CdSiN2 (I-42d), -1.2% biaxial strain in the (001) plane
functional: hybrid DFT (HSE06)
computed direct gap E_g,dir: 3.680 eV
strain energy: 2.429 meV per atom
average in-plane stress (tensile positive): -2.803 GPa

monoclinic PbSi4C3Ge2 (Cm, No. 8)
functional: hybrid DFT (HSE06)
remark: doubtful
computed direct gap E_g,dir: 0.383 eV

A15 Ta3Au (Pm-3n)
functional: HSE12s
remark: without LO-TO splitting
highest Γ-point phonon frequency: 254 1/cm

tetragonal Hf3ZrCN3 (I4mm, No. 107)
functional: DFT (r2SCAN)
enthalpy of formation: -1.76 eV/atom